Computed values

compound; space group; theory; DOS within ~0.4 eV of EF [states/eV per atom]
Ti2CrIr; P4/mmm; BLYP; 0.864